Simulation summary

Within GGA-PBEsol, Cd5 S4 Te1 (R3m, #160) (ε_[0001] = -0.75%, uniaxial) is found to have a volume of 26.4 Å³ per atom.